Q: What does r²SCAN + T-matrix and Boltzmann transport give for an interstitial Cl atom (Clᵢ) in 4H-SiC [P6₃mc] (polytype 4H, defect charge +1, defect conc. 1E20/cm3, excl. free-carrier scattering) (remark: this method missed its lab check on dopants that give free carriers; the defect's scattering is probably a little low)?
A: The mean phonon relaxation rate due to defect scattering at 2 THz is 0.20 ns⁻¹, the mean phonon relaxation rate due to defect scattering at 3 THz is 1.4 ns⁻¹, the mean phonon relaxation rate due to defect scattering at 4 THz is 13 ns⁻¹, the mean phonon relaxation rate due to defect scattering at 6 THz is 95 ns⁻¹, the mean phonon relaxation rate due to defect scattering at 8 THz is 110 ns⁻¹ and the mean phonon relaxation rate due to defect scattering at 12 THz is 92 ns⁻¹.

Task: estimate the ωB97X-D3(BJ) result for the gas-phase reaction of Pt(CH₃)₂(CO) with Cl₂ giving the oxidative-addition product Pt(CH₃)₂Cl₂(CO).
Answer: entropy of reaction at 298 K and 1 bar -153.0 J/(mol K) and reaction zero-point energy change ΔE_ZPE 7.9 kJ mol⁻¹

Task: estimate the r²SCAN-D4/SMD//B3LYP-D4 with 12 explicit outer waters result for the aqueous-phase deprotonation step [Zr(H₃SiO₄)₂(OH)₂(H₂O)₃] → [Zr(H₃SiO₄)₂(OH)₃(H₂O)]⁻ + H₂O + H⁺ (ligand, in any protonation state: silicate) (remark: the same calculation in ωB97M-V/SMD missed its lab check; the method's mean absolute error on like measurements is 2.6 log units).
Answer: dissociation constant (pKa, 25 °C) 4.6

Task: estimate the r2SCAN result for (100) cleavage through a layer of substitutional Ag on Cu sites in Cu [Fm-3m] (3.92 Ag atoms/nm² (1 per 4 primitive in-plane cells), charge-neutral supercell, cleavage plane between atomic layers 1.79 Å apart, Ag in the crystal prior to cleavage).
Answer: q_Bader(Ag) -0.17 e, shortest Ag-Cu interatomic distance 2.527 Å and sheet-normal dilatation 0.19 Å